RPBE on r2SCAN geometries predicts that Ta on the Si site (TaSi) in Ni3Si in Pm-3m, cubic (remark: not checked against measurements) has a defect formation energy of dissolved Ta, chemical potentials fixed by bulk Ta and bulk Si of 0.60 eV.

r2SCAN+rVV10 predicts that the reaction N-H* + VO(OiPr)3 → N-VO(OiPr)2* + iPrOH (first ligand exchange) on (0001) surface of β-Si3N4 covered by 6.0 NH2 and 6.0 NH per nm² (1.50 nm² supercell) (remark: not checked against measurements) has an E_ads of the unreacted molecule (negative = bound) of -0.89 eV, a reaction energy with both reactants and products at infinite separation of -0.10 eV, a reaction energy excluding product desorption (separated reactants to adsorbed products) of -0.56 eV and a desorption energy of the gas-phase product of 0.46 eV.

HSE06 gives interstitial-type O defect near the boundary of non-crystalline HfO2 on non-crystalline Al2O3 (host a-Al2O3, depth from interface 1: 1.5 Å, bonded neighbors: 2 O at q = +2, 2 Al and 1 Hf at q = -2) (remark: one site in one model) a total spin magnetic moment (q = +1) of 1 Bohr magnetons, an O–O bond length, the shortest bond of the O atom, in charge state +1 of 1.306 Å, a Q(O) from IAO analysis, charge state +1 of -0.10 e and a Hirshfeld spin on the main spin-bearing atom, O, q = +1 of 0.60 Bohr magnetons.

rev-vdW-DF2 predicts that iridium replacing one host atom in the outermost plane of the rhodium (111) surface has a h_Ir above the clean-surface top atomic plane of -0.03 Å, a shift of Ir from its lattice site of 0.03 Å, a nearest-neighbor Ir–Rh distance of 2.64 Å, a net charge on iridium (Bader partitioning) of -0.16 e and a maximum displacement of the host atoms of 0.02 Å.

r2SCAN with half a core hole predicts that an O atom (neighbours Zn at 1.96 Å (which has 5 O), Zn at 1.98 Å (5 O), Ga at 2.00 Å (4 O), Zn at 2.02 Å (4 O)) in amorphous Ga-Zn oxide (Ga:Zn = 2:1) (defect-free, quenched sample 2, 1 eV broadening, energy scale calibrated to ZnO's measured peak) (remark: such values missed their lab check; a learned potential made the glass) has an E_onset (O K-edge, σ = 0.25 Mb) of 532.11 eV, an O K-edge XAS intensity-weighted average energy (IWAE, 528–548 eV) of 539.27 eV, an oxygen K-edge absorption peak energy (1st of 3 peaks) of 535.6 eV, a position of the 2nd of 3 oxygen K-edge absorption peaks of 539.7 eV and an O K-edge absorption peak energy (3rd of 3 peaks) of 545.9 eV.

ωB97M-V/C-PCM//B3LYP-D4 gives Si–N bond cleavage by aqueous HF2⁻ in the silicon nitride cluster model Si(NH2)3-NH2 (1 M etchant, no further explicit water, associative path) (remark: this method missed its lab check; with so few waters the barrier may be far off; ωB97M-V's Si-N barriers are far below those from measured etch rates) a free energy of activation ΔG_act (25 °C, max. rise from reactants or any prior minimum) of 72.8 kJ/mol and a log10 of the Eyring rate constant per bond (s⁻¹) at 25 °C and 1 M etchant of 0.0.

LAK on r2SCAN geometries gives heavily Te-doped Si3Ge (P-4m2) with 0.694% substitution on the Si sublattice (2.5×10²⁰ cm⁻³) (ordered (non-random) alloy, ordered array of neutral dopants, site adjacent to 2 Si and 2 Ge atoms, undoped-host r2SCAN cell, site point group C2v, SOC off) (remark: not checked against measurements; another form is close in energy, and other methods may prefer it; its carriers are neither clearly free nor bound) an energy of the conduction-band valley at fractional position 0.33 along the Γ→Z line relative to the conduction-band minimum, undoped host of 0.156 eV and a shift on doping of the conduction valley located 0.33 of the way from Γ to Z relative to the conduction band minimum of 0.002 eV.

r2SCAN gives interstitial H in amorphous Sn-Zn-O with an Sn/Zn atomic ratio of 1/2 (q = +1, O–H group with O–Zn = 2.02, 2.03, 2.07 Å and H···O = 1.79 Å to the next O) (remark: a learned potential made the glass; this method's wavenumbers just missed their lab check) an ω(O-H), harmonic stretch of 3276 cm⁻¹, an O-H bond length of 0.989 Å and a Bader net charge on hydrogen of 0.61 e.

r2SCAN+rVV10 gives the reaction AlMe* → Al* + Me* (further dissociation; following AlMe3 → AlMe2* + Me* and then AlMe2* → AlMe* + Me*; the grafted Al is bonded to three Cu of the surface) on clean (111) surface of Cu (0.88 nm² supercell) a TS bond length of the Al–C bond that is cleaved of 2.77 Å and a lower bound on the TS imaginary frequency of 148 cm⁻¹.

HSE06 ΔSCF gives an O atom (bonded to 2 Si at 1.63 to 1.98 Å and 1 Hf at 2.16 Å; 2.5 Å from the defect's centre; 0.7 Å into the amorphous SiO2 from the interface) at interstitial H (charge -1; 3.1 Å into the amorphous SiO2 from the interface) in a stack of monoclinic HfO2(001) film on an amorphous SiO2 substrate (remark: atoms' shifts narrowly missed their lab check; one small model of the interface; includes this model's interface dipole) a ΔEB(O 1s) relative to the average inside defect-free monoclinic HfO2 of 0.67 eV.

r2SCAN+rVV10 gives the band of the O-H stretch of weakly hydrogen-bonded OH bonded to Ga (one mode per cell) at the reacting site before the step O-H* + O-AlMe2* → (O)2AlMe* + CH4 (earlier: AlMe3 monomer binds at O-H and loses Me as CH4) on amorphous InGaZnO4 with 6.9 OH/nm² (1.2 nm² surface cell) (remark: one small patch, and a learned potential made the glass; noisy force constants) a longitudinal interatomic force constant (Cartesian IFC) of the bond of 48.6 eV/Å².

optB88-vdW//rev-vdW-DF2 gives the reaction Al(CH3)3* + RuF5* → Al(CH3)3F* + RuF4* on the Al/Ru-terminated RuAl(110) surface (remark: this method puts whole depositions too far uphill; a bond is so stretched that an adsorbate may be little more than its pieces) an energy change of the surface reaction, each species adsorbed on its own of -0.95 eV.

RPBE on r2SCAN geometries gives a neutral Os vacancy (VOs) in OsAl in Pm-3m, cubic (remark: not checked against measurements) an E_f (bulk Os reference) of 1.25 eV.

G0W0@ωB97X-D3(BJ)//ωB97X-D3(BJ) gives gaseous CF3CH2CHF2 (name: 1,1,1,3,3-pentafluoropropane) (remark: not checked against measurements) an electron binding energy of occupied level 18, numbered downward from the highest with degenerate levels taken together of 39.6 eV and an electron binding energy of occupied level 19, numbered downward from the highest with degenerate levels taken together of 41.4 eV.

HSE06 gives Hf on Al's site next to Y on Al's site in wurtzite AlN in P63mc (charge 0, spin 1/2, about C1 symmetry, nucleus: Hf with 4 N at 2.02 to 2.10 Å, part of the defect and with the most spin) (remark: hardly checked against measurements for such a metal; the orbital term is left out, and may be large; the isotropic part lacks core polarization) an isotropic hyperfine coupling constant of ¹⁷⁷Hf of 105 MHz and a ¹⁷⁷Hf anisotropic hyperfine parameter b (A∥ = a + 2b) of 25.1 MHz.

r2SCAN predicts that tungsten at the Σ5 (001) twist grain boundary in face-centered cubic iridium (Γ = 1/0.74 atoms/nm²) (remark: this method missed its lab check) has an E_seg at the most favorable segregation site, relative to a substitutional site in bulk Ir (negative if bound) of -0.21 eV.